Simulation summary

With PBEsol+DMFT, we obtain for HfTiGaC [P-3m1] a theoretical band gap of 0.00 eV.
With PBEsol, we obtain for MgZrIrGa [F-43m] a cell volume per atom of 16.2 A^3/atom.
Calculations on AgInTe2 [P-4m2] with LDA yield an energy per atom referenced to the I-42d structure of 9.74 meV atom⁻¹.
With PBEsol, we obtain for CaAg2GeS4 [I222] (-0.75% uniaxial strain along [100]) a cell volume per atom of 21.0 A^3/atom.